[TM] CoHfInPd in F-43m, #216, Cu_Pd defect, 1-in-8 replacement (remark: doubtful: the average over energy may be far from the value at the Fermi level itself, and can even change the other way): spin polarisation in the vicinity of the Fermi level = -10.91 %
[LDA] HgC4N2H4Br2 in C2/m, #12, (100) face, 17.9 Å thick film: electron affinity (EA) = 4.20 eV
[LDA] Al3In2P3Sb2 in R3m, #160, (11-20) face, 4.2 Å thick film: ionisation energy = 5.61 eV
[LDA] RbAgS3 in C2/c, (001) surface, 3.5 Å film (remark: doubtful: it includes the strain energy of another functional's geometry): surface energy per unit area = 0.26 J/m2
[r2SCAN-L] V3W in Fm-3m, #225, (110) face, 10.6 Å thick film: electronic DOS in a window of about ±0.2 eV centered on the Fermi energy = 1.319 states/eV per atom
[PBEsol+DMFT] Fe2Pd5Au in Pbam: largest long-lived d-shell local moment in the paramagnetic state = 3.019 Bohr magnetons, maximum equal-time d-shell moment = 3.119 Bohr magnetons
[r2SCAN] Au5Pd6Zn in Immm, #71, Pt_Au defect (site 2 of 3), with 4% platinum (remark: doubtful: it relaxed to a cell whose proportions differ from the given one's by over 8%): electronic DOS in a window of about ±0.4 eV centered on the Fermi energy = 0.609 states/eV per atom
[r2SCAN] In3Pd12Pt in P4/mmm, #123, neutral V_Pd defect (site 5 of 5), 32-atom supercell, referenced to the pure elements: formation energy = 1.09 eV
[SCAN+rVV10] C3OSc8Se3 in R-3m, #166: electronic DOS in a window of about ±0.4 eV centered on the Fermi energy = 0.356 states/eV per atom
[r2SCAN] FeSi2 in P4/mmm, Ga substituting for Si, 1 in 16: substitution energy = 0.10 eV
[vdW-DF-C09] Cu5IrNi in Cm, #8: electronic DOS in a window of about ±0.4 eV centered on the Fermi energy = 0.699 states/eV per atom
[rVV10] Bi3Sb3S2Te7 in P1: lattice parameter a = 4.349 Å, b = 10.47 Å, c-axis length = 11.47 Å
[r2SCAN] ZrCoCu2 in Fmmm: electronic DOS in a window of about ±0.4 eV centered on the Fermi energy = 0.344 states/eV per atom, G_H = 49.17 GPa, Young's modulus E in the Hill approximation = 134.1 GPa, Poisson's ratio (Voigt–Reuss–Hill average) = 0.363, longitudinal sound velocity v_l (polycrystalline) = 5.172 km/s, shear sound speed (polycrystalline) = 2.396 km/s
[r2SCAN] MgPb3S5Sn in R3m, #160: cell volume per atom = 24.4 Å3/atom
[BLYP] F2OSb2Sr2Zr2 in I4/mmm, #139, (100) face, 6.5 Å thick film (remark: doubtful: it includes the strain energy of another functional's geometry): surface energy per unit area = 0.85 J/m2
[PBEsol] La3N2S in P-3m1: stiffness matrix element C33 = 186.0 GPa, stiffness matrix element C44 = 70.09 GPa, Poisson's ratio (Voigt–Reuss–Hill average) = 0.283, longitudinal sound velocity v_l (polycrystalline) = 5.396 km/s, shear sound speed (polycrystalline) = 2.969 km/s, elastic Debye temperature θ_D = 362.6 K
[EAM (force field)] CoNi3Pd4 in P3m1, #156: G_H = 53.14 GPa, Young's modulus E in the Hill approximation = 143.7 GPa, stiffness matrix element C11 = 244.0 GPa, stiffness matrix element C12 = 140.5 GPa, stiffness matrix element C13 = 107.6 GPa, stiffness matrix element C33 = 255.0 GPa
[PBEsol] YRhAuAg in Pmmm (remark: doubtful): electronic DOS in a window of about ±0.4 eV centered on the Fermi energy = 0.192 states/eV per atom
[PBEsol] BiMg14Mn in P-6m2, #187, neutral Mn_Mg defect (next to 12 Mg), 32-atom supercell, referenced to the pure elements: formation energy = 0.94 eV
[HSE03] In5Ti2 in P4/mbm, #127: electronic DOS in a window of about ±0.4 eV centered on the Fermi energy = 0.539 states/eV per atom
[r2SCAN] Ga4SSe3 in P-6m2, #187 (remark: doubtful: it includes the strain energy of another functional's geometry): heat of formation = -0.70 eV/atom
[PBEsol] Y4Si3GeO14 in P21: longitudinal sound velocity v_l (polycrystalline) = 7.236 km/s, shear sound speed (polycrystalline) = 3.761 km/s, elastic Debye temperature θ_D = 542.7 K
[vdW-DF2] ikunolite (Bi4S3), P_S defect (6-fold site), 1-in-12 replacement: electronic DOS in a window of about ±0.4 eV centered on the Fermi energy = 0.172 states/eV per atom
[r2SCAN] GeMg2O4 in Pbam, #55, (010) face, 9.0 Å thick film: electron affinity (EA) = 2.79 eV